Computed values

Within r2SCAN on HSE06 geometries, the O-N pair (O_As–N_As) in zinc-blende AsGa in F-43m, No. 216 (charge 0, spin 1/2, about Cs symmetry, nucleus: As with 4 Ga at 2.45 to 2.48 Å, 5.65 Å from the atom with the most spin) (remark: this charge is never the stable one; the isotropic part lacks core polarization; in a test radical the isotropic part was over 25% off the all-electron value) is found to have an isotropic part of the ⁷⁵As hyperfine interaction of 31.5 MHz and a ⁷⁵As dipolar hyperfine coupling A_dip (A∥ = A_iso + 2A_dip) of 5.95 MHz.
Randomly placed Rh atoms on Al sites in Al3Sc in Pm-3m (12.0 per 100 lattice sites, or 16% of the Al sites, atoms at rest, averaged over directions) was studied in r2SCAN + Kubo-Greenwood on PBEsol geometries, where its ρ0 equals 118 μΩ cm and its ratio of residual resistivity ρ0 to defect content equals 9.8 μΩ cm per % of sites.
Within PBEsol on HSE06 geometries, the F-Mo pair (F_i–Mo_In) in bixbyite In2O3 in Ia-3, No. 206 (charge 0, spin 1, on the In site with 6 O at a mean 2.19 Å, about C1 symmetry, nucleus: In with 6 O at 2.13 to 2.22 Å, 3.35 Å from the atom with the most spin) (remark: rough, as it's sensitive to the k-mesh; the isotropic part lacks core polarization) is found to have a ¹¹⁵In isotropic hyperfine constant of 175 MHz and a ¹¹⁵In anisotropic HF coupling A_aniso (A∥ = A_iso + 2A_aniso) of 0.94 MHz.
Within G0W0@ωB97X-D3(BJ)//ωB97X-D3(BJ), gaseous CrO2Cl(NH2) (name: amidochlorodioxochromium) (remark: not checked against measurements) is found to have an IE of occupied level 7, numbered from the top with degenerate levels merged of 14.0 eV, an IE of occupied level 8, numbered from the top with degenerate levels merged of 14.3 eV, an IE of occupied level 9, numbered from the top with degenerate levels merged of 15.0 eV, an IE of occupied level 10, numbered from the top with degenerate levels merged of 15.1 eV, an IE of occupied level 11, numbered from the top with degenerate levels merged of 15.7 eV and an IE of occupied level 12, numbered from the top with degenerate levels merged of 18.3 eV.
the gas-phase RuHCl3···BH3 adduct formed prior to ligand exchange to RuH2Cl2 and BH2Cl (2S+1 = 1) was studied in PBE0-D3(BJ)//ωB97X-D3(BJ) (remark: not checked against measurements; a ground state's spin is unsure), where its 298 K enthalpy referenced to the isolated reactants equals -71.3 kJ mol⁻¹.
A surface O atom (bonded to H and 2 La; accepting an H bond from O, donating an H bond to Cl; level with the adsorbate-free surface's top heavy atom) beside reacted SiHCl3 (split into Cl2HSi (on O) and Cl (on La)) on hydroxylated hexagonal La2O3(0001), with 10.0 OH per nm² (coverage 0.83 per nm²) was studied in r2SCAN ΔSCF on r2SCAN+rVV10 geometries (remark: its lab check passed, but had no case like this; one of several forms of this termination; the surface is metastable, as it has a lower form; the substrate's O line converged slowly; other products may be lower; a little less sure, as it converged slowly), where its ΔBE(O 1s) vs. the substrate peak equals 2.47 eV and its relaxation contribution to the O 1s chemical shift with respect to the substrate peak equals 1.40 eV.
Within LAK on r2SCAN geometries, an O atom (bonded to 2 In, 1 Ga and 1 Zn; to 1 In, 2 Ga and 1 Zn without the defect; 1.94 Å from the defect) at an O vacancy (charge +2; the missing O was bonded to 2 In and 1 Ga; nearest metals In at 1.7 Å, Ga at 2.1 Å, In at 2.5 Å, Ga at 2.8 Å and Zn at 3.0 Å) in In-Ga-Zn oxide (amorphous, 2:3:1 metal atomic ratio) (remark: such values missed their lab check; a learned potential made the glass; includes a lasting rearrangement of the glass) is found to have a ¹⁷O NMR quadrupolar coupling parameter C_Q of 3.75 MHz.
A Zn atom (bonded to 5 O; 3.90 Å from the defect) at an O vacancy with one H 3.6 Å away (charge -1; as H on metal; the missing O was bonded to 2 In and 1 Zn; the metals nearest to the vacant site are In at 1.6 Å, In at 2.1 Å, In at 2.2 Å, Zn at 2.6 Å and Zn at 3.1 Å) in amorphous In-Ga-Zn oxide (In:Ga:Zn = 3:1:1) was studied in r²SCAN (remark: such values missed their lab check; a learned potential made the glass; it may ionize in a larger cell; metals trap two of the electrons, and in HSE06 such forms are almost never as stable as charge +1), where its ⁶⁷Zn NMR quadrupolar coupling parameter C_Q equals 24.3 MHz and its quadrupolar asymmetry parameter ηQ equals 0.08.
A surface Ti atom (bonded to 12 Ti, and to W of the adsorbate; 0.6 Å below the adsorbate-free surface's top heavy atom) beside the adsorbed product of the step WCl5 → WCl4* + Cl* on bare Ti(0001) (coverage 0.84 per nm²) was studied in PBEsol ΔSCF on r2SCAN+rVV10 geometries (remark: its lab check passed, but had no case like this; the product may have lower forms), where its Ti 2p3/2 core-level binding energy relative to EF (calibrated against one experimental peak) equals 453.09 eV and its ΔBE(Ti 2p3/2) vs. the substrate peak equals -0.64 eV.
Within BEEF-vdW on rescaled rev-vdW-DF2 geometries, the Pd_Ir defect 4.4 Å beneath the Al/Ir-terminated (110) surface of IrAl (remark: the same calculation in rev-vdW-DF2 missed its lab check on pure metals) is found to have a substitutional formation energy E_form (Pd supplied by solid palladium, Ir removed to solid iridium) of 0.48 eV.
Within RPBE, the Σ9 (221)[1-10] symmetric tilt GB in fcc Al with substitutional Ga (areal density of 1 Ga per 0.48 nm² of interface, extension normal to the interface at 0 K, in-plane cell vectors frozen, 80-site bicrystal, minimum width 5.6 Å, interfaces 14 Å apart, strain relative to the Ga-free bicrystal length, tensile stress positive) is found to have a normal component of stress at 0% extension of 0.3 GPa, a normal component of stress at 3% extension of 2.8 GPa, a normal component of stress at 6% extension of 4.5 GPa, a normal component of stress at 9% extension of 5.9 GPa, a normal component of stress at 12% extension of 6.6 GPa and a normal component of stress at 15% extension of 7.0 GPa.
Within HSE, the vacancy-Hf pair (V_N–Hf_Si) in beta-N4Si3 (charge 0, spin 1/2, on the N site with 3 Si at a mean 1.73 Å, about Cs symmetry, nucleus: N with 3 Si at 1.72 to 1.73 Å, 3.82 Å from the atom with the most spin, mean of 2 alike) is found to have a ¹⁴N isotropic hyperfine coupling constant of 4.45 MHz, a ¹⁴N anisotropic hyperfine constant b (A∥ = a + 2b) of 0.86 MHz, a quadrupolar coupling constant CQ for nitrogen-14 of -2.26 MHz, an electric field gradient asymmetry parameter of 0.14, a site spin magnetisation (Voronoi-cell integration) of 0.014 electrons and a s-orbital spin population in the atom's PAW sphere of 0.002 electrons.
adsorbed HBr on a hydroxylated α-Al2O3(1-102) slab with 4.1 terminal OH and 4.1 bridging OH per square nanometre (molecularly adsorbed at 0.82 per nm²) was studied in rev-vdW-DF2//r2SCAN+rVV10 (remark: not checked against measurements; at best metastable, as a reacted form is lower in r2SCAN+rVV10), where its binding energy to the surface (negative if bound) equals -0.31 eV.
oxygen interstitial close to the amorphous Al2O3/amorphous In3GaZn2O8 interface (2.6 Å into the amorphous In3GaZn2O8 from interface 2, bonded to 1 O + 1 Zn at charge +1, bonded to 1 Ga + 1 In + 1 Zn at charge -2, Fermi level at the VBM of amorphous In3GaZn2O8, against O2 molecules) was studied in HISS (remark: one site in one model; not converged with the cell's size; not checked against measurements), where its formation energy of the defect with charge q = +1 equals -0.76 eV.
Within r²SCAN, an O atom (bonded to 1 In and 3 Zn; 3.32 Å from the defect) at interstitial H (charge -1; as a hydroxyl; nearest metals Zn at 2.2 Å, Zn at 2.5 Å, Zn at 2.6 Å, In at 2.8 Å and In at 2.9 Å) in amorphous ternary oxide containing indium and zinc in a mole ratio of 1 to 2 (remark: not checked against measurements; a learned potential made the glass; it may ionize in a larger cell; metals trap two of the electrons, and in HSE06 such forms are almost never as stable as charge +1; without the cell's charged background, about 0.2 eV higher per unit of positive charge; with the core hole its sign may differ) is found to have an initial-state O 1s core-level binding energy shift relative to the O average in the defect-free film of 0.18 eV and a defect-induced initial-state shift in the O 1s binding energy of the same atom of -0.33 eV.
A Zn atom (bonded to 4 O at 1.88 to 2.07 Å) in amorphous ternary oxide containing gallium and zinc in a mole ratio of 1 to 1 (pristine structure from quench run 3) was studied in LAK on r2SCAN geometries (remark: such values missed their lab check; a learned potential made the glass), where its ⁶⁷Zn NMR quadrupolar coupling parameter C_Q equals 24.3 MHz.
Within r2SCAN on HSE06 geometries, the S-C pair (S_Ge–C_Ge) in diamond-cubic Ge in Fd-3m, No. 227 (at the measured lattice, charge +1, spin 1/2, about C3v symmetry, nucleus: Ge with 1 C at 2.00 Å and 3 Ge at 2.46 to 2.50 Å, 2.0 Å from the atom with the most spin, mean of 3 alike) (remark: the isotropic part lacks core polarization) is found to have an isotropic ⁷³Ge hyperfine constant of 8.74 MHz and a ⁷³Ge axial hyperfine parameter b (defined by A∥ = a + 2b) of -0.66 MHz.
The reaction O-H* + HfCl4 → O-HfCl3* + HCl (first ligand exchange) on hydroxylated β-Ga2O3(010) surface (5.8 terminal OH nm⁻², 5.8 bridging OH nm⁻²) (periodic surface cell, 1.37 nm²) was studied in r2SCAN+rVV10 (remark: this method missed its lab check on barriers; a higher saddle may lie on the way; the path ends above the lowest product, and the step's own rise may be far lower), where its overall barrier height, largest energy difference between any state and a later, higher one, counting desorption equals 1.81 eV.
Within HSE06//r2SCAN+rVV10, the removal of one surface atom as CCl(g) on Cl-adsorbed diamond(100) (θ = 7.9 Cl/nm², clean starting surface: 2×1, symmetric dimers) (1.01 nm^2 surface supercell) (remark: not checked against measurements; an upper bound; r2SCAN+rVV10's magnetism here may be an artefact) is found to have a removal energy of the most easily removed site found, with surface species providing any ligands of 8.15 eV.
Within HSE, a germanium vacancy close to the interface between SiO2 and Si0.75Ge0.25(110) strained to the Si lattice constant (d = 4.6 Å from interface 2 into Si0.75Ge0.25, NN: 4 Si) (remark: one site in one model; one charge is only metastable; a nearby site is lower; a lower state of another sort isn't counted; includes a wider rearrangement of the stack; the carrier is trapped on other atoms nearby; its rebonding leaves an atom further out short of a bond; this method missed its lab check) is found to have an ε(0/-1) − E_VBM, Si0.75Ge0.25 of 1.81 eV, a trap depth below the Si0.75Ge0.25 conduction band edge, 0/-1 transition of -0.92 eV, an ε(0/-1) − E_VBM, a-SiO2 of 5.67 eV, an EC − Et (0/-1, a-SiO2) of 1.80 eV, an ε(-1/-2) − E_VBM, Si0.75Ge0.25 of -1.13 eV and a trap depth below the Si0.75Ge0.25 conduction band edge, -1/-2 transition of 2.03 eV.
Within PBEsol on r2SCAN geometries, an Nb atom occupying an Zr site in amorphous Cu50Zr50 (mean across local environments, one per site) (remark: not checked against measurements; a learned potential made the glass; only 1 site gave a value) is found to have a site-substitution energy against elemental bulk Nb and Zr of 0.64 eV.
Within r²SCAN, an extra Be atom in amorphous Ni50Ta50 (relaxed from the largest voids, mean over sites) (remark: not checked against measurements; a learned potential made the glass) is found to have a dissolution energy relative to bulk Be of -0.13 eV and a dissolution energy at the saddle point of the lowest-barrier hop, relative to bulk Be of 1.14 eV.
Within PBEsol on HSE06 geometries, a Mn-on-Zr substitution (Mn_Zr) in baddeleyite (O2Zr) (charge 0, spin 3/2, about C1 symmetry, nucleus: O with 1 Mn at 1.84 Å and 2 Zr at 2.10 to 2.18 Å, 1.84 Å from the atom with the most spin) is found to have a ¹⁷O hyperfine coupling (Axx + Ayy + Azz)/3 of 0.32 MHz, an anisotropic part b of the ¹⁷O hyperfine interaction (A∥ = a_iso + 2b) of 4.08 MHz, an eQV_zz/h at the ¹⁷O nucleus of -3.88 MHz and a site spin magnetisation (Voronoi-cell integration) of 0.071 electrons.
a shorted capacitor of polar (Pca21) Hf0.5Zr0.5O2 (111) between Pt(111) electrodes (6 cation planes thick, ordered alloy, fcc Pt strained to fit the film, abrupt single-domain model, polarization counted from cubic fluorite, with 1/2 N added for each outermost cation at its top interface, at the bottom electrode) was studied in TASK on r2SCAN+rVV10 geometries (remark: the same calculation in r2SCAN+rVV10 missed its lab check; an electrode reconstructed; includes any change in the interface's bonding), where its electron barrier change ΔΦn upon polarization switching (away from the electrode minus toward it) equals -0.01 eV.
gaseous BCl(OiPr) (name: chloro(isopropoxo)boron) was studied in G0W0@ωB97X-D3(BJ)//ωB97X-D3(BJ) (remark: not checked against measurements), where its IE of occupied level 19, numbered from the top with degenerate levels merged equals 25.7 eV and its IE of occupied level 20, numbered from the top with degenerate levels merged equals 32.3 eV.
[CrF3(H2O)2]⁻(aq) (square pyramidal, quintet) was studied in ωB97M-V/SMD//B3LYP-D4 with no outer waters, where its ε_HOMO equals -7.499 eV, its LUMO energy (may be a diffuse state) equals 0.590 eV, its solvation free energy (continuum model) equals -385.7 kJ mol⁻¹ and its dipole moment about the center of mass equals 13.40 D.
Within r2SCAN+rVV10, Sr/Ta co-substituted Pca2₁ ZrO2 (Sr on 3.12% of cation sites, Ta on 6.25% of cation sites) (stress-free, single Zr29Ta2SrO64 special quasirandom structure, lowest-barrier path found without constraints for polarization reversal in 32 formula units) (remark: not checked against measurements) is found to have a polarisation switching barrier of 32.2 meV per formula unit.
the reaction Mo(PF3)6(g) + 2 N2O(g) → Mo(s) + 2 POF3(g) + 4 PF3(g) + 2 N2(g) was studied in ωB97M-V with measured sublimation enthalpies (remark: this method missed its lab check), where its enthalpy of reaction at 298 K equals -5.41 eV.
Within GGA-PBEsol, Ni3Sn4 in C2/m, No. 12 (Ni3Sn4-type structure, axes b < c < a, β = 105°, in shear on (010) along [001], other stresses relaxed) is found to have a shear stress (true) at 1.4% applied shear strain of 0.82 GPa, a shear stress (true) at 3.5% applied shear strain of 2.04 GPa, a shear stress (true) at 7% applied shear strain of 3.95 GPa, a shear stress (true) at 10.5% applied shear strain of 5.66 GPa, a shear stress (true) at 14% applied shear strain of 7.03 GPa and a shear stress (true) at 17.5% applied shear strain of 7.90 GPa.
Within harmonic transition-state theory on optB88-vdW//rev-vdW-DF2, the reaction Ru(C2H5)Cp(CO)2* → Ru(C2H5)Cp(CO)* + CO* on Ru(10-15) precovered with 8.9 CO per nm² (cell cross-section 1.69 nm^2) (remark: the same calculation in rev-vdW-DF2 missed its lab check on clean surfaces' barriers; any barrier to entering the layer is left out; may be too fast, as any rise to the separated fragments isn't counted) is found to have a log10 γ (reaction probability per gas-phase collision with the surface, no blocking by the layer, 300 °C) of 0.0.
Within LC-ωPBE-D3(BJ)/SMD//B3LYP-D4, silicon oxidation by aqueous H2O2 in the cluster approximation (Si-Si bond of Si(SiH3)2(OH)-SiH3) (4 extra explicit H2O, [etchant] = 1 M, multistep oxidation pathway) (remark: this method missed its lab check; the change with temperature is unreliable) is found to have a log₁₀(k_TST/s⁻¹) per bond (80 °C, [etchant] = 1 M) of -4.5.
missing O atom near the interface of amorphous ZrO2 with amorphous SiO2 (a-SiO2 side, 5.6 Å from interface 2, site with 2 Si nearest neighbors) was studied in HSE (remark: one site in one model; a metastable level; includes a wider rearrangement of the stack; not converged with the cell's size; this method missed its lab check), where its ε(+2/+1) − E_VBM, a-ZrO2 equals 3.05 eV, its EC − Et (+2/+1, a-ZrO2) equals 2.01 eV, its ε(+2/+1) − E_VBM, a-SiO2 equals 3.56 eV and its EC − Et (+2/+1, a-SiO2) equals 3.91 eV.